DFT results

According to PBE+rVV10L, a P_O center in stishovite (silica) (-3.6% biaxial strain in the (001) plane, 1/16 doping) has a M_tot per cell of 1 μ_B and a max. atomic spin moment m_s of 0.389 μ_B.